Computed values

When CuF5Ni [Immm, No. 71] is calculated with r²SCAN+U, the calculated band-gap energy is 1.5 eV.
When Cu3NbSe2S2 [Cmm2] is calculated with r2SCAN meta-GGA, the calculated band-gap energy is 1.6 eV.